First-principles data

Formula & Symmetry & System & Theory & Result \\
\hline
silver indium aluminum sulfide (Ag8InAl7S16) & I-4, tetragonal & - & r2SCAN & formation enthalpy -0.87 eV per atom \\
ScAsO4 & I41/a, tetragonal & - & r2SCAN+rVV10 & cell volume per atom 10.2 Å³ per atom \\
erbium molybdenum carbide (Er2Mo2C3) & C2/m, monoclinic & - & r2SCAN & compression modulus 172 GPa \\
calcium zinc beryllium selenide (CaZn15Be16Se32) & I-4, tetragonal & - & B3LYP & computed electronic band gap E_g with SOC included 3.54 eV; density 4.58 g/cm³; E_compound − E_competing phases 37 meV per atom \\
Ag2HgSnTe2Se2 & P1 & (101) surface & r2SCAN+rVV10 & γ_surf 0.39 J m-2 \\
In5As3Se3 & Pmm2, orthorhombic & - & r2SCAN+rVV10 & E_b (hydrogenic donor) 6.1 meV; hydrogenic donor radius 89.7 Å; static relative permittivity ε_r screening a point charge 13.1 \\
Mg32SiC15 & Im-3m, cubic & - & r2SCANh & formation enthalpy 0.17 eV per atom \\
ordered Sc0.125Ga0.875N & Cm, monoclinic & - & the RPA on formation and cohesion (on r2SCAN's orbitals) & random-phase-approximation (RPA) formation energy -0.74 eV per atom; RPA cohesive energy 4.56 eV per atom \\
BaBiS2F & P4/nmm, tetragonal & - & HSE06+D3 & computed electronic band gap 1.27 eV \\
sodium zirconium selenide (Na2ZrSe3) & C2/m, monoclinic & start: r²SCAN & G0W0 from r2SCAN & min. E_g^dir (G0W0, r2SCAN start) 2.73 eV; offset of the smallest direct gap above the band gap in G0W0 starting from r2SCAN 0.16 eV \\
intermetallic Zr2Ir & Fd-3m, cubic & - & r2SCAN & degree of elongation of the equilibrium particle shape 1; Wulff shape flatness 1; weighted surface energy γ̄ (Wulff shape) 1.84 J m-2; E_f of a 5 nm nanoparticle -0.409 eV per atom; equilibrium crystal shape (ECS) sphericity Ψ 0.98 \\
barium aluminum antimonide (Ba7Al4Sb9) & Pmmn, orthorhombic & - & r2SCAN+rVV10 & minimum site-exchange energy of two unlike atoms 2.24 eV \\